First-principles data

- a-InGaZnO₄, In atom (bonded to 5 O; 2.33 Å from the defect) at an O vacancy holding one H (charge +1; as H on metal; the missing O was bonded to 3 In; nearest metals In at 2.0 Å, In at 2.1 Å, In at 2.3 Å, Zn at 3.1 Å and In at 3.1 Å): HSE06 on r2SCAN geometries (remark: such values missed their lab check, which had only other elements; a learned potential made the glass) ¹¹⁵In quadrupolar coupling constant C_Q 327 MHz
- α-cristobalite SiO₂(101) with 4.9 Q³ silanols/nm², Hf atom (in C8H22HfN3; bonded to 3 N, and to 2 O of the surface) of the adsorbed product of the step O-Hf(NEt2)3* + NH3 → O-Hf(NH2)(NEt2)2* + HNEt2 (earlier: Hf(NEt2)4 binds at O-H and loses NEt2 as HNEt2), θ = 0.61 nm⁻²: r2SCAN+rVV10 (remark: the product may have lower forms) distance from Hf to its nearest bonded N neighbour 2.01 Å, length of the longest hafnium–nitrogen bond 2.10 Å, shortest Hf–O bond length to the surface 1.98 Å, d_max(Hf–O_surf) 2.51 Å, height z (z = 0 at the top heavy atom of the adsorbate-free surface) 1.4 Å
- amorphous ZrSiO4, reaction Si-O + H2O → Si-OH + H-O of one molecule with one Si-O bond, at one 1.64 Å bond picked as typical, with the attacked Si bonded to 4 O, and the leaving O to 1 Si and 2 Zr at angles of 113° and 132° to the bond: r2SCAN+rVV10 (remark: a learned potential made the glass; other bonds change too) ZPE(pre-reaction complex) − ZPE(free molecule) − ZPE(empty glass) 0.11 eV, ZPE(products) − ZPE(free reactant molecule) − ZPE(empty glass) 0.11 eV
- a single Cu adatom on Cu(100) with a quarter monolayer of I: PBEsol (remark: not checked against measurements; the added element's arrangement is assumed) minimum activation energy for surface diffusion by hopping 0.500 eV
- gas-phase dissociation GeHMeCl2 → GeHMeCl + Cl: B2GP-PLYP-D3(BJ)//ωB97X-D3(BJ) (remark: not checked against measurements) D_0 4.17 eV
- activated complex in the gas-phase abstraction reaction of NbBr₅ with atomic hydrogen that yields NbBr₄ and HBr, doublet-state reaction: ωB97X-D3(BJ) length of the breaking Nb–Br bond 2.46 Å, Mayer bond order for the Nb-Br bond being cleaved 1.09, interatomic distance R(H-Br) of the incipient bond 2.29 Å, H–Br Mayer bond order (forming bond) 0.10
- amorphous In-Ga-Zn oxide (In:Ga:Zn = 1:3:6), O vacancy holding one H (charge 0; as H on metal; the missing O was bonded to 1 In and 2 Zn; nearest metals Zn at 1.8 Å, In at 2.2 Å, Zn at 2.5 Å, Zn at 2.8 Å and Zn at 3.0 Å): LAK on r2SCAN geometries (remark: not checked against measurements; a learned potential made the glass; it may ionize in a larger cell; this form is never the stable one in HSE06) rms EPR linewidth ΔB_rms (whole pattern, In, Ga and H hyperfine structure) 15.2 mT, standard deviation of the full EPR spectrum due to In, Ga and H hyperfine splittings excluding the largest-contributing nucleus 12.2 mT, normalized participation ratio of the spin density (~150-atom cell) 0.068
- Zr2Ni2Sn (P4/mbm): r²SCAN (remark: not checked against measurements; the lattice has imaginary phonons at 295 K in one or more functionals) contribution of open sheets to the total Fermi surface area 90 %, closed electron pocket share of the Fermi surface area 5 %, fraction of the total Fermi surface area in closed hole pockets 5 %
- diamond cubic Si (Fd-3m), N–O defect pair (N_Si–Oᵢ), charge -1, C1 symmetry, local vibrational mode: the highest of 4, an asymmetric Si-O-Si stretch: r²SCAN harmonic frequency 1080 1/cm, vibrational wavenumber in the harmonic approximation using a cell with 64 sites and a single k point 1085 1/cm, harmonic LVM frequency with the defect's ¹⁶O replaced by ¹⁸O 1031 1/cm
- pristine CoSi₂(111) terminated by a complete Si–Co–Si triple layer, N atom (bonded to O, and to 2 Si and Co of the surface) of intact adsorbed NO, θ = 0.91 nm⁻²: RPBE ΔSCF on r2SCAN+rVV10 geometries (remark: its lab check passed, but had no case like this) N 1s XPS peak position on a Fermi-referenced binding-energy scale calibrated with one measured line 398.95 eV
- polar o-phase (Pca21) ZrO₂ (010) film with 8 layers of metal ions and vacuum on both sides, polar axis along c, 2 O per surface replaced by 2 F each, per 27 Å² cell: r2SCAN+rVV10 (remark: not checked against measurements) average cation Bader charge in cation layer 1 from the surface (averaged over both surfaces) 2.78 e, average cation Bader charge in cation layer 2 from the surface (averaged over both surfaces) 2.69 e, average cation Bader charge in cation layer 3 from the surface (averaged over both surfaces) 2.68 e, average cation Bader charge in cation layer 4 from the surface (averaged over both surfaces) 2.68 e
- GaN(0001) with a full mixed monolayer on the first-layer Ga atoms (75% NH₂, 25% NH₃), band of the less bonded N-H stretch of hydrogen-bonded NH2 bonded to Ga (3 modes per cell), cell area 1.0 nm²: r2SCAN+rVV10 (remark: the slab has an unscreened polarization field; rough for a hydrogen-bonded group) Morse estimate of the anharmonic vibrational wave number 3320 1/cm
- B19 WIr (Pmma): PBEsol (remark: not checked against measurements) specific Sharvin conductance, (111) plane 1.05 ×10¹⁵ S/m², ⟨G/A⟩ in the ballistic limit, averaged over all plane normals 1.01 ×10¹⁵ S/m²
- gaseous HfCp2Cl⁻, singlet, anion of: chlorobis(cyclopentadienyl)hafnium: ωB97M-V//ωB97X-D3(BJ) E_el(S = 1) − E_el(S = 0) 0.24 eV
- clean ruthenium (0001) surface, reaction Ru(dmbd)(CO)3 → Ru(dmbd)(CO)3* (between the inhibitors; Ru(dmbd)(CO)3 = tricarbonyl(2,3-dimethylbutadiene)ruthenium) at a full inhibitor layer of ethanol (bound by EtOH → C2H5O* + ½ H2; 5.7 per nm²), less one molecule per cell,, 1.57 nm² periodic slab, gas held at 10 Pa: transition-state theory on r2SCAN+rVV10 (remark: not checked against measurements; from a constrained structure, not a true saddle; other bonds change too; the inhibitors move aside, over an unknown barrier; the top may be a constrained point on the way into the layer; with estimated vibrations) log10 of the net rate per site in s⁻¹ at 150 °C, ignoring competing reactions -11.7, log10 of the net rate per site in s⁻¹ at 250 °C, ignoring competing reactions -10.0, log10 of the net rate per site in s⁻¹ at 350 °C, ignoring competing reactions -8.7
- rhombohedral MoS₂, Ga dopant on a Mo site (GaMo), atoms exchanged with reservoirs of the pure elements: r2SCAN+rVV10 with HSE06 band edges (remark: not checked against measurements) formation energy (E_F = E_g/2) 4.44 eV, equilibrium charge state for a mid-gap Fermi level -1 e
- amorphous In-Ga-Zn-O (In:Ga:Zn = 2:2:1), Ga atom (bonded to 5 O; 3.96 Å from the defect) at interstitial H (charge -1; as H on metal; nearest metals Ga at 1.8 Å, Zn at 1.9 Å, In at 2.0 Å, Ga at 3.3 Å and Zn at 3.7 Å): r²SCAN (remark: such values missed their lab check; a learned potential made the glass; usually not the lowest form at this charge) C_Q(⁷¹Ga) 15.7 MHz, asymmetry η_Q of the quadrupole coupling tensor 0.76
- reaction MoCp(CO)2(NO)* → MoCp(CO)2* + NO* on Mo(321): r2SCAN+rVV10//rev-vdW-DF2 (remark: this method puts whole depositions too far uphill) energy of reaction with all species adsorbed separately -0.25 eV
- pristine (010) facet of Pnma NiSi (smallest lattice constant b), surface Si atom (bonded to 4 Ni and Si, and to N of the adsorbate; 0.1 Å above the adsorbate-free surface's top heavy atom) beside intact adsorbed SiH(NMe2)3, θ = 0.89 nm⁻²: PBEsol ΔSCF on r2SCAN+rVV10 geometries (remark: its lab check passed, but had no case like this; the thin slab distorts; the surface is metastable, as it has a lower form; at best metastable, as a reacted form is lower) Si 2p3/2 XPS peak position on a Fermi-referenced binding-energy scale calibrated with one measured line 100.21 eV, Si 2p3/2 binding energy shift relative to the substrate peak 0.44 eV
- AlN(10-10), with one NH2 on each top Al and one H on each top N, Al atom (in CH3Al; bonded to C, and to 3 N of the surface) of the adsorbed product of the step N-H* + N-AlMe2* → (N)2AlMe* + CH4 (earlier: AlMe3 monomer binds at N-H and loses Me as CH4), coverage 1.08 per nm²: r2SCAN+rVV10 (remark: the product may have lower forms) d(Al–C) 1.96 Å, shortest Al–N bond length to the surface 1.91 Å, d_max(Al–N_surf) 2.03 Å, height z (z = 0 at the top heavy atom of the adsorbate-free surface) 0.0 Å
- gas-phase dissociative ionization e⁻ + Al(CH2Ph)Cl2 → AlCl2 + CH2Ph⁺ + 2 e⁻: PBE0-D3(BJ)//ωB97X-D3(BJ) (remark: not checked against measurements) 0 K thermochemical limit for the reaction 10.14 eV
- zinc-blende GaAs (F-43m), Pt dopant on a Ga site (PtGa), spin magnetic moments of 0 and 1 μB in charge states -1 and -2, respectively: DD-r2SCAN (remark: the spin is unsure; a lower electronic state was found; the carrier changes its orbital on the way; such barriers missed their lab check, and real ones can be far lower) classical electron trapping barrier from configuration-coordinate potential energy curves, defect charge -1 before capture 0.00 eV, non-radiative electron-capture barrier by Marcus theory, starting from charge state -1 0.00 eV
- bixbyite In₂O₃, P dopant on an O site (PO), under the most favourable growth conditions for the dopant, Δμ_P = -1.35 eV and Δμ_O = -3.07 eV relative to the elemental phases: r2SCAN with HSE06 band edges (remark: not checked against measurements) E_form at the VBM (q = +1) 1.10 eV, E_form at the VBM (q = -1) 6.92 eV
- gas-phase dissociation Ni(EtCp) → Ni + EtCp: PBE0-D3(BJ)//ωB97X-D3(BJ) (remark: not checked against measurements) D_0 2.57 eV
- amorphous SiOC (9 at.% C, no H, modeled as Si₄₂C₁₀O₆₄), one Kr atom: r2SCAN+rVV10 (remark: not checked against measurements; the glass is a bond-switching model) median permeation activation energy E_P (5 cells, maximum along the most favorable pathway through the glass, measured from the free gas) 1.36 eV, E_top − E_gas for permeation, ZPE included (highest point of the easiest path through the glass above the free-gas level, 5-cell median) 1.38 eV, median diffusion activation energy E_D (5 cells, maximum along the most favourable pathway through the glass, measured from the most stable site) 1.70 eV, median ZPE-corrected diffusion barrier over 5 cells, from the most stable site to the highest point of the easiest path through the amorphous network 1.72 eV
- tetragonal P4mm PbTiO₃(001) ferroelectric capacitor with Rh(001) electrodes under short-circuit boundary conditions, 17 cation planes thick, ending in PbO, fcc Rh strained to fit the film, abrupt single-domain model: PBEsol on r2SCAN+rVV10 geometries (remark: the same calculation in HSE06 missed its lab check) Schottky barrier for electrons Φ_Bn (P away from the contact) 0.86 eV, electron SBH at the interface on the head side of the polarization vector 0.64 eV, depth of the valence-band maximum below the electrode Fermi level (P away from the interface) 0.85 eV, hole Schottky barrier height with polarization pointing toward the interface 1.06 eV
- removal of one sulfur atom from an isolated WO₂S molecule to leave WO₂: CCSD(T)//ωB97X-D3(BJ) (remark: not checked against measurements) D_0 4.40 eV
- RuAl (Pm-3m), freestanding 0.75-nm-thick (100)-oriented thin film, 5 atomic planes, both outermost planes Al, [010] transport at 300 K: RPBE on rescaled r2SCAN geometries (remark: not checked against measurements) ballistic Landauer conductance per unit width at μ − E_F = -0.2 eV 6.15 G₀/nm, ballistic Landauer conductance per unit width at μ − E_F = -0.1 eV 5.31 G₀/nm, ballistic Landauer conductance per unit width at μ − E_F = +0.1 eV 4.52 G₀/nm, ballistic Landauer conductance per unit width at μ − E_F = +0.2 eV 4.26 G₀/nm
- MoCl₅/MoSi₂(10-11) (hexagonal phase, Si termination): detailed balance with unit sticking on r2SCAN+rVV10//rev-vdW-DF2 (remark: the same calculation in rev-vdW-DF2 missed its lab check on binding energies; the surface itself rearranges) common logarithm of the desorption rate coefficient k_des in s⁻¹ at 200 °C -17.2, common logarithm of the desorption rate coefficient k_des in s⁻¹ at 300 °C -10.9, common logarithm of the desorption rate coefficient k_des in s⁻¹ at 400 °C -6.6
- RhH(PF₃)₂* → RhH(PF₃)* + PF₃* on Si-terminated RhSi(011) (MnP type, lattice parameters b < a < c): harmonic transition-state theory on optB88-vdW//rev-vdW-DF2 (remark: the same calculation in rev-vdW-DF2 missed its lab check on barriers) log10 k_f(200 °C) in s⁻¹ -0.1, log10 k_f(300 °C) in s⁻¹ 2.2, log10 k_f(400 °C) in s⁻¹ 3.8, log10(k_rev/s⁻¹) at 300 °C, per site at unit coverages 4.4
- a Si vacancy near the interface of SiO2 on Si(001) (model 3), 8.8 Å into the Si from interface 2, at a site bonded to 4 Si: HSE06 (remark: one site in one model; this method missed its lab check) one third of the trace of the 29Si hyperfine tensor A, atom with the most spin, charge state +1 -258.7 MHz
- Ga-Zn-O in the amorphous phase (Ga:Zn at. ratio 1:1), Ga atom (bonded to 5 O; 3.65 Å from the defect) at an O vacancy holding one H (charge -1; as H on metal; the missing O was bonded to 1 Ga and 3 Zn; nearest metals Ga at 1.5 Å, Zn at 1.7 Å, Zn at 1.8 Å, Zn at 2.0 Å and Ga at 3.3 Å): r²SCAN (remark: such values missed their lab check; a learned potential made the glass; metals trap two of the electrons, and in HSE06 such forms are almost never as stable as charge +1) C_Q(⁷¹Ga) -25.5 MHz, asymmetry η_Q of the quadrupole coupling tensor 0.71